With HISS, we obtain for substitutional N at the O site in a-InGaZnO with In:Ga:Zn = 2:3:1 (at an O site originally bonded to Ga at 1.86 Å, In at 2.05 Å, Ga at 2.23 Å) (remark: a learned potential made the glass; not checked against measurements, and a related check on crystals missed; one site in one model; may include the glass's own relaxation) a transition level below conduction band (+1/-1) of 1.26 eV and a transition level above valence band (+1/-1) of 2.45 eV.
Calculations on the Li_Si defect in 4H-CSi (4H polytype, quasi-cubic (k) Si site, neutral, 3 unpaired electrons, 1e20 defects/cm³) with PBEsol (partly with r2SCAN force constants) + T-matrix and Boltzmann transport (remark: the same calculation in r2SCAN missed its lab check; leaves out scattering by the defect's spin or reorientation; the change in the bonds probably reaches beyond the atoms calculated; from a small supercell, whose images affect the defect strongly) yield a mean phonon-defect scattering rate (2 THz) of 0.78 ns⁻¹, a mean phonon-defect scattering rate (3 THz) of 4.1 ns⁻¹, a mean phonon-defect scattering rate (4 THz) of 15 ns⁻¹, a mean phonon-defect scattering rate (6 THz) of 160 ns⁻¹, a mean phonon-defect scattering rate (8 THz) of 160 ns⁻¹ and a mean phonon-defect scattering rate (12 THz) of 120 ns⁻¹.
With DFT (r2SCAN), we obtain for the Be_Ga defect in GaInO4Zn (R3m) a distance from the Be atom to its nearest neighbour, O (charge +1) of 1.62 Å, a displacement of the Be atom from the lattice site (charge +1) of 0.39 Å, a distance from the Be atom to its nearest neighbour, O (charge 0) of 1.61 Å, a displacement of the Be atom from the lattice site (charge 0) of 0.42 Å, a distance from the Be atom to its nearest neighbour, O (charge -1) of 1.62 Å and a displacement of the Be atom from the lattice site (charge -1) of 0.39 Å.
Calculations on the reaction MoOCl3* + H2 → MoHOCl2* + HCl on amorphous HfO2 with 6.7 OH per nm², carrying the product of MoOCl4 → MoOCl3* + Cl* (1.19 nm² cell) with optB88-vdW//r2SCAN+rVV10 (remark: not checked against measurements; one patch of a glass that a learned potential made; other bonds change too; the precursor's own reaction is doubtful; the reference surface relaxed to a lower form) yield a reaction energy (from the separated reactants to the adsorbed products) of 0.70 eV, a reaction energy (from the separated reactants to the separated products) of 1.07 eV and a desorption energy of the gaseous product of 0.36 eV.
With r2SCAN + SOC + Boltzmann transport with a constant mean free path, we obtain for rock salt CHf (r2SCAN structure) (remark: not checked against measurements) a transverse orbital magnetoresistance Δρ/ρ (averaged over three axes, with field times mean free path at 100 T nm) of 1.4 %, a transverse orbital magnetoresistance Δρ/ρ (averaged over three axes, with field times mean free path at 1000 T nm) of 63 %, a longitudinal orbital magnetoresistance Δρ/ρ (averaged over three axes, with field times mean free path at 100 T nm) of 0.12 % and a longitudinal orbital magnetoresistance Δρ/ρ (averaged over three axes, with field times mean free path at 1000 T nm) of 2.4 %.
With DFT (LDA), we obtain for polar orthorhombic (Pca21) Hf0.5Zr0.5O2 with Gd on 6.25% of the cation sites and compensating vacancies on 1.56% of the O sites ((111) film at +2% biaxial strain, one quasi-random Hf15Zr15Gd2O63 cell, uniform polarization reversal through the tetragonal structure) (remark: not checked against measurements; the tetragonal structure is distorted) a switching barrier of 32.7 meV per formula unit, an energy of the reversed state relative to the start, with the dopants left in place of 12.9 meV per formula unit and a spontaneous polarization (half the charge switched along c) of 46.0 μC/cm².
Calculations on the O_P defect in zinc blende BP (charge -1, O relaxed off the site, no free-carrier scattering, 1e20 defects/cm³) with r2SCAN + T-matrix and Boltzmann transport (remark: this method missed its lab check on dopants that give free carriers) yield a mean phonon-defect scattering rate from the mass change alone (1.5 THz) of 0.0079 ns⁻¹, a mean phonon-defect scattering rate from the mass change alone (2 THz) of 0.025 ns⁻¹, a mean phonon-defect scattering rate from the mass change alone (3 THz) of 0.13 ns⁻¹, a mean phonon-defect scattering rate from the mass change alone (4 THz) of 0.42 ns⁻¹, a mean phonon-defect scattering rate from the mass change alone (6 THz) of 2.5 ns⁻¹ and a mean phonon-defect scattering rate from the mass change alone (8 THz) of 12 ns⁻¹.
With HSE06 ΔSCF on r2SCAN+rVV10 geometries, we obtain for a surface Al atom (bonded to F and 3 O; 1.6 Å below the adsorbate-free surface's top heavy atom) beside intact adsorbed AlMe2Cl on amorphous Al2O3 with 7.2 F atoms/nm² (coverage 0.90 per nm²) (remark: its lab check passed, but had no case like this; one small patch, and a learned potential made the glass; the surface is metastable, as it has a lower form; its calibration, in a metal, may not carry over; a bond of the surface opens) a core-level Al 2p3/2 binding energy (from the vacuum level of the adsorbate-free surface, calibrated to one measured line) of 81.08 eV.
Calculations on ScCp3 adsorbed on α-cristobalite SiO2(101) with 4.9 single silanols per nm² (coverage 0.61 per nm², intact) with HSE06-D3//r2SCAN+rVV10 (remark: the same calculation in r2SCAN+rVV10 missed its lab check; partly dissociated, with a bond stretched by over 18%) yield an adsorption energy (negative if bound) of -1.34 eV.
With transition-state theory on r2SCAN+rVV10 (no better than guessing on published processes), we obtain for the initial uptake of tricarbonyl(trimethylenemethane)ruthenium after the inhibitor acetic acid (100 Pa; a full layer wherever it stays) on bare Ru(0001) compared with AlN(0001) (0.75 ML NH2 and 0.25 ML NH3 on the top-layer Al sites) (precursor at 10 Pa) (remark: this method missed its lab check on sticking probabilities; first steps on ideal surfaces, not a film's selectivity; this approach missed its lab check on selectivity; uptake on AlN may be too low; uptake on Ru(0001) is rough) a log10 of the uptake rate on Ru(0001) over that on AlN (150 °C) of -9.2, a log10 of the uptake rate on Ru(0001) over that on AlN (250 °C) of -7.8 and a log10 of the uptake rate on Ru(0001) over that on AlN (350 °C) of -6.7.
With rev-vdW-DF2//r2SCAN+rVV10, we obtain for the reaction SiH2Cl* + H* → SiH2* + HCl(g) (elimination from an adsorbed fragment; the group's Cl leaves with the other site's H) at the two atoms of one dimer (Ge-SiH2Cl and Ge-H) on Si(001)-(2×1) with all other surface sites capped by H (2.36 nm² cell) (remark: not checked against measurements; the path's product lies well above the lowest) a reaction energy (to the separated products) of 2.52 eV, a reaction energy (to the adsorbed products, before desorption) of 2.28 eV and a desorption energy of the gaseous product of 0.24 eV.
With r2SCAN+rVV10//rev-vdW-DF2, we obtain for (CH3)3CN-precovered Mo(110) (2.9 (CH3)3CN per nm²) with adsorbed CH3CH2I (1.75 nm² cell) (remark: the same calculation in rev-vdW-DF2 missed its lab check on clean surfaces; the clean surface's cell may differ in width) a change in adsorption energy from the clean surface (positive if weaker) of 0.41 eV.
Calculations on an O atom (neighbours In at 2.08 Å (which has 5 O), In at 2.08 Å (5 O), In at 2.30 Å (6 O)) in In2O3 in the amorphous phase (defect-free, quenched sample 3, 1 eV broadening, energy scale calibrated to ZnO's measured peak) with LAK with a full core hole on r2SCAN geometries (remark: such values missed their lab check; a learned potential made the glass) yield an onset of the O K-edge absorption (where the cross-section reaches 0.25 Mb) of 530.59 eV, a centroid of the O K-edge absorption (over 528 to 548 eV) of 538.10 eV, a peak energy of the O K-edge absorption (1st of 3 peaks) of 532.7 eV, a peak energy of the O K-edge absorption (2nd of 3 peaks) of 537.2 eV and a peak energy of the O K-edge absorption (3rd of 3 peaks) of 545.2 eV.
Calculations on I41/amd TiO2 (anatase) as a freestanding (110) slab 4 cation layers thick (bare) with PBEsol on r2SCAN+rVV10 geometries (remark: not checked against measurements; these methods wrongly put other TiO2 phases below rutile) yield an energy relative to the bulk rutile (P42/mnm) phase of 764.2 meV per cation and an energy of the crystal that it was cut from relative to the bulk rutile (P42/mnm) phase of -63.4 meV per cation.
With scalar-relativistic r2SCAN, we obtain for an isolated pair of neutral Sr and Lu atoms (lowest electronic state found) an energy of the next electron configuration found above the lowest (2.6 Å apart) of 0.73 eV, an energy of the next electron configuration found above the lowest (2.8 Å apart) of 0.70 eV and an energy of the next electron configuration found above the lowest (3 Å apart) of 0.50 eV.
With DFT (r2SCAN), we obtain for vacancy-compensated Lu-doped Hf0.5Zr0.5O2 (monoclinic, P21/c) with 12.5% Lu on cation sites and 3.12% vacancies on O sites (stress-free, one quasi-random Hf14Zr14Lu4O62 cell) (remark: not checked against measurements) a mean optical permittivity of 4.54.
Calculations on the Ru_Al defect in Al7GaN8 (Cm) (an ordered alloy, on the 4b site with 4 N neighbours at a mean 1.89 Å) with DFT (r2SCAN) yield a Bader charge of the Ru atom (defect charge +3) of 1.65 e, a Bader charge of the Ru atom (defect charge +2) of 1.47 e, a Bader charge of the Ru atom (defect charge +1) of 1.26 e, a Bader charge of the Ru atom (defect charge 0) of 1.03 e and a Bader charge of the Ru atom (defect charge -2) of 0.36 e.
With r2SCAN+rVV10//rev-vdW-DF2, we obtain for CHCHCHCHCHO* dissociation to CCHCHCHCHO* + H* at the (111) surface of nickel (remark: the same calculation in rev-vdW-DF2 missed its lab check) an activation barrier from the adsorbed reactant of 0.76 eV.
Calculations on Pt interstitial in a-WN (relaxed from the largest voids, mean over sites) with RPBE on r2SCAN geometries (remark: not checked against measurements; a learned potential made the glass; the glass settled further at some sites) yield a solution energy (against bulk Pt) of 0.91 eV.
With rev-vdW-DF2, we obtain for the CH3OH* fragmentation step giving CH3* + OH* on an Ir(211) slab (remark: not checked against measurements) a reaction energy (each species adsorbed separately) of -1.19 eV.
Calculations on an O atom (neighbours Zn at 1.92 Å (which has 4 O), In at 2.03 Å (4 O), In at 2.09 Å (6 O); 3.18 Å from the defect) at an O vacancy (charge +1; the missing O was bonded to 1 In and 2 Zn; nearest metals Zn at 1.6 Å, In at 2.0 Å, Zn at 2.5 Å, Zn at 3.3 Å and Zn at 3.4 Å) in amorphous In-Ga-Zn oxide (In:Ga:Zn = 2:1:3) with HSE06 on r2SCAN geometries (remark: a learned potential made the glass; the structure isn't a minimum in HSE06; it may ionize in a larger cell; this form is never the stable one in HSE06) yield a net s spin on the atom (in its PAW sphere) of 0.007 electrons and a net p spin on the atom (in its PAW sphere) of 0.071 electrons.
With r2SCAN-D4/SMD//B3LYP-D4, we obtain for the aqueous cleavage of the Si-Sn bond of SiF3-SnH3 (a cluster model of SiGeSn) by OH⁻ (3 further explicit waters, etchant at 1 mol/L, associative path) (remark: this method missed its lab check; in ωB97M-V/SMD it lies below a neighboring minimum, so is no barrier from that side) a Gibbs energy of the fourth transition state relative to the separated reactants (H transfer, 25 °C) of -85.8 kJ/mol.
With DLPNO-CCSD(T)/CBS//B3LYP-D4 plus ωB97M-V/SMD solvation, we obtain for the oxidation of the Si–Si bond in the silicon cluster model Si(SiH3)2(OH)-SiH3 by HO2⁻ in aqueous solution (2 further explicit waters, etchant at 1 mol/L, multistep oxidation) (remark: this method missed its lab check) a Gibbs energy barrier at 25 °C (largest rise from the reactants or any minimum reached first) of 27.9 kJ/mol and a log10 of the Eyring rate per bond in s⁻¹ (25 °C, 1 mol/L of etchant) of 7.9.
With PBE0-D3(BJ)//ωB97X-D3(BJ), we obtain for the Cl⁻ + MoH2⁺ (rearranged) ion-pair channel of gas-phase MoH2Cl under electron impact (remark: not checked against measurements) a thermochemical threshold energy at 0 K of 7.51 eV.
With optB88-vdW//rev-vdW-DF2, we obtain for Al3Ti(100) (I4/mmm) (axes: 3.8 × 3.8 × 8.6 Å) (remark: not checked against measurements) a work function of 4.53 eV.
With HSE06 on r2SCAN+rVV10 geometries, we obtain for wurtzite GaN with Sc on 29.2% of the cation sites (stress-free, one quasi-random Ga34Sc14N48 cell, lowest unconstrained path found for polarization reversal in 48 formula units) (remark: not checked against measurements) a switching barrier of 80.7 meV per formula unit.
With HISS + one-dimensional multiphonon theory with HSE06 coupling, we obtain for the Mg_Si defect in Si-I (net spin 1 μB at charge -1 and 0 μB at charge -2) (remark: from an extrapolated curve; other routes probably dominate; such values missed their lab check badly, and real capture can be far faster) a direct multiphonon capture cross-section at 300 K (hole capture at charge -2) of 2.4e-22 cm².
With ωB97M-V//ωB97X-D3(BJ), we obtain for gaseous ReF2 (name: rhenium difluoride) an electronic energy of the quartet relative to the sextet of 0.24 eV.
Calculations on the third intermediate in the aqueous cleavage of the Si-N bond of Si(NH2)3-NH2 (a cluster model of silicon nitride) by water (helped by HF) (3 further explicit waters, etchant at 1 mol/L, associative path; at this point: adduct) with B3LYP-D4/C-PCM yield a Si-N distance (bond to the leaving group) of 2.063 Å, a Si-O distance (new bond) of 1.772 Å and an angle between the new bond and the bond to the leaving group of 180 degrees.
With PBE0-D3(BJ)//ωB97X-D3(BJ) (ωB97X-V for some structures), we obtain for the product complex for the gas-phase ligand-exchange reaction MoOF4 + AlH3 → MoH(O)F3 + AlH2F (singlet) (remark: not checked against measurements) an enthalpy at 298 K relative to the separated reactants of -232.0 kJ/mol.
Calculations on the reaction Al(CH3CH(CH2)CH3)2(CH3)* → Al(CH3CH(CH2)CH3)(CH3)* + CH3CH(CH2)CH3* on Al-terminated Al3Ta(110) with harmonic transition-state theory on r2SCAN+rVV10//rev-vdW-DF2 (remark: the same calculation in rev-vdW-DF2 missed its lab check on barriers; the saddle has no imaginary mode on a rigid slab; the path may not begin at the reactant's pose) yield a log10 of the backward rate constant in s⁻¹ (300 °C, per site at unit coverages) of 10.5 and a log10 of the reaction probability per collision from the gas (300 °C) of 0.0.
With transition-state theory on r2SCAN+rVV10, we obtain for the reaction [C5H9O2]* + HfCl4 → Cl* + [C5H9O2]HfCl3* at a full inhibitor layer of pivalic acid (bound by tBuCOOH → C5H9O2* + ½ H2; 3.8 per nm²), less one molecule per cell, on bare (0001) face of ruthenium (1.57 nm² cell, gas at 10 Pa) (remark: not checked against measurements; an upper limit; with estimated vibrations) a log10 of the reaction probability per collision (250 °C) of 0.0.